Rh2Ga9 (P21/c) (r2SCAN structure, axes b < a < c) was studied in HSE06 + Boltzmann transport with a constant mean free path (remark: not checked against measurements), where its Δρ<sub>⊥</sub>/ρ<sub>0</sub> (orbital, averaged over three axes, Bλ = 100 T·nm) equals 3.3 %, its Δρ<sub>⊥</sub>/ρ<sub>0</sub> (orbital, averaged over three axes, Bλ = 1000 T·nm) equals 63 %, its three-axis-averaged longitudinal orbital magnetoresistance at Bλ = 100 T·nm equals 1.6 % and its three-axis-averaged longitudinal orbital magnetoresistance at Bλ = 1000 T·nm equals 25 %.

gaseous ReBr5 (name: rhenium pentabromide) was studied in ωB97X-D3(BJ), where its zero-point vibrational energy equals 0.126 eV, its smallest harmonic wavenumber equals 54 cm⁻¹ and its ω<sub>max</sub> (harmonic) equals 313 cm⁻¹.

One Ne atom in a-SiOC (9 at.% C, H-free, Si<sub>42</sub>C<sub>10</sub>O<sub>64</sub> supercell) (site of lowest insertion energy in one supercell, nearest atom of the unperturbed glass 2.92 Å from its center, tightest contact Ne–O 2.93 Å, thermal motion neglected) was studied in r²SCAN+rVV10 (remark: the glass is a bond-switching model), where its highest harmonic vibrational wavenumber of the guest in the rigid glass equals 90 cm⁻¹, its 2nd largest harmonic wavenumber of the guest species with the host immobilized equals 60 cm⁻¹ and its 3rd highest harmonic normal-mode frequency of the gas species with the glass network fixed equals 40 cm⁻¹.

Within PBE0-D3(BJ), the gas-phase reaction SnMe3(OtBu) → SnMe3(OH) + Me2C=CH2 (remark: not checked against measurements) is found to have a heat of reaction at 298 K (ΔH, negative if exothermic) of 64.2 kJ mol⁻¹ and an entropy of reaction at 298 K and 1 bar of 192 J/(mol K).

Within HSE06, hydrogen interstitial (H_i) in low-density amorphous InGaZnO<sub>4</sub>, density 5.53 g/cc (site-averaged (n = 5), hydroxyl O bound to 2 In and 1 Zn) (remark: a learned potential made the glass; not checked against measurements) is found to have a smallest single-jump barrier for the proton to move to another O, charge +1 of 0.83 eV.

Within B2GP-PLYP-D3(BJ)//ωB97X-D3(BJ), the removal of one fluorine atom from an isolated ScOF molecule to leave ScO (remark: not checked against measurements) is found to have a bond dissociation energy D_0 of 5.96 eV.

Within PBEsol, wurtzite-type Al<sub>0.67</sub>Sc<sub>0.33</sub>N with lanthanum substituted on 8.33% of the cation sites (stress-free, one Al<sub>28</sub>Sc<sub>16</sub>La<sub>4</sub>N<sub>48</sub> SQS, homogeneous ferroelectric reversal along the path through the layered-hexagonal nonpolar reference) (remark: the same calculation in r2SCAN+rVV10 missed its lab check; real films switch at far lower fields) is found to have an intrinsic coercive field for forward switching, from the steepest slope of the energy path of 14.9 MV/cm and an ideal coercive field from the steepest point of the switching energy profile, backward of 15.7 MV/cm.

Within r2SCAN, F<sub>C</sub>–B<sub>C</sub> in 4H-SiC (P6<sub>3</sub>mc, #186) (4H polytype, charge 0, on the C site with 4 Si at 1.89 Å, atom: F with 2 Si at 1.78 to 1.79 Å, part of the defect) is found to have a ground-state Bader charge of F of -0.99 e.